| Compound | Space group | Theory | Remark | Result |
|---|---|---|---|---|
| AuCs$_{2}$F$_{4}$ | P4/mmm, #123 | r2SCAN | - | mean Au spin magnetic moment including the spin polarization it induces 1 Bohr magnetons |
| ScInCrCl6 | C2 | r²SCAN+U+rVV10 | - | mean Cr spin magnetic moment including the spin polarization it induces 4 Bohr magnetons |
| MnO$_{5}$Se | C2/c, #15 | r²SCAN+U | - | mean Mn spin magnetic moment including the spin polarization it induces 3 Bohr magnetons |
| GaCoSc | P6$_{3}$/mmc, #194 | r2SCAN | - | mean Co spin magnetic moment including the spin polarization it induces 0.99 Bohr magnetons |
| CrLiNa$_{2}$H$_{6}$ | Fm-3m, #225 | r2SCAN | - | mean Cr spin magnetic moment including the spin polarization it induces 3 Bohr magnetons |
| AuLa$_{5}$Ge$_{2}$ | I4/mcm, #140 | r2SCAN | - | mean Ge spin magnetic moment including the spin polarization it induces 0.02 Bohr magnetons |
| BaCo2V2O8 | I41/acd | r²SCAN+U | - | mean Co spin magnetic moment including the spin polarization it induces 3 Bohr magnetons |
| MnZnRb$_{2}$F$_{6}$ | Fm-3m, #225 | r²SCAN+U | - | mean Mn spin magnetic moment including the spin polarization it induces 5 Bohr magnetons |
| RbVF3 | Pm-3m | r²SCAN+U | - | mean V spin magnetic moment including the spin polarization it induces 3 Bohr magnetons |
| AlFeTi | Cmcm, #63 | r2SCAN | - | mean Fe spin magnetic moment including the spin polarization it induces 1.34 Bohr magnetons |
| VMnP$_{2}$O$_{7}$ | C2, #5 | r²SCAN+U | - | mean Mn spin magnetic moment including the spin polarization it induces 5 Bohr magnetons; mean V spin magnetic moment including the spin polarization it induces 3 Bohr magnetons |
| MnLa$_{2}$C$_{4}$ | Ibam, #72 | r2SCAN | - | mean Mn spin magnetic moment including the spin polarization it induces 2.92 Bohr magnetons |
| Ir$_{3}$Cr$_{2}$V | Cmmm, #65 | r2SCAN | - | mean Cr spin magnetic moment including the spin polarization it induces 2.32 Bohr magnetons |
| NaGeWO5 | C2/c | r²SCAN+U | - | mean W spin magnetic moment including the spin polarization it induces 1 Bohr magnetons |
| RuAg$_{2}$CaF$_{8}$ | P2/m, #10 | r2SCAN | - | mean Ru spin magnetic moment including the spin polarization it induces 2 Bohr magnetons |
| Cr2MnRu | P4mm | r2SCAN | may be wrong, to judge by measurements | mean Mn spin magnetic moment including the spin polarization it induces 3.88 Bohr magnetons |
| ZnMn$_{4}$Ta | F-43m, #216 | r2SCAN | - | mean Mn spin magnetic moment including the spin polarization it induces 2.12 Bohr magnetons |
| MnZnF$_{6}$ | R-3, #148 | r²SCAN+U | - | mean Mn spin magnetic moment including the spin polarization it induces 3 Bohr magnetons |
| Li2MnSnO4 | I-4m2 | r2SCAN | - | mean Mn spin magnetic moment including the spin polarization it induces 4.92 Bohr magnetons |
| PtPdF$_{6}$ | R-3, #148 | r2SCAN | - | mean Pd spin magnetic moment including the spin polarization it induces 2 Bohr magnetons |
| CuRh$_{4}$Ni | P4/mmm, #123 | r2SCAN | - | mean Ni spin magnetic moment including the spin polarization it induces 0.88 Bohr magnetons |
| gadolinite (FeBe$_{2}$Y$_{2}$Si$_{2}$O$_{10}$) | - | r²SCAN+U | - | mean Fe spin magnetic moment including the spin polarization it induces 4 Bohr magnetons |
| CrOF$_{3}$ | P4$_{1}$, #76 | r²SCAN+U | - | mean Cr spin magnetic moment including the spin polarization it induces 1 Bohr magnetons |
| NiTlKF$_{6}$ | P-31c, #163 | r²SCAN+U | - | mean Ni spin magnetic moment including the spin polarization it induces 2 Bohr magnetons |
| Sr2SmCu2GaO7 | Ima2 | r2SCAN | - | mean Cu spin magnetic moment including the spin polarization it induces 0.63 Bohr magnetons |
| LaFePdSi2 | I-4m2 | r2SCAN | - | mean Fe spin magnetic moment including the spin polarization it induces 2.87 Bohr magnetons |
| NiNaRb$_{2}$F$_{6}$ | I4/mmm, #139 | r²SCAN+U | - | mean Ni spin magnetic moment including the spin polarization it induces 1 Bohr magnetons |
| MnVP | Pnma, #62 | r2SCAN | - | mean Mn spin magnetic moment including the spin polarization it induces 2 Bohr magnetons |
| AlFeO$_{3}$ | Pnma, #62 | r2SCAN | - | mean Fe spin magnetic moment including the spin polarization it induces 4.84 Bohr magnetons |
| In$_{4}$IrEu | Cmcm, #63 | r²SCAN+U | - | mean Eu spin magnetic moment including the spin polarization it induces 7.12 Bohr magnetons |
| Ta$_{4}$LaO$_{12}$ | Im-3m, #229 | r2SCAN | - | mean O spin magnetic moment including the spin polarization it induces 0.08 Bohr magnetons |
| ScBaSi | P4/nmm, #129 | r2SCAN | - | mean Sc spin magnetic moment including the spin polarization it induces 0.79 Bohr magnetons |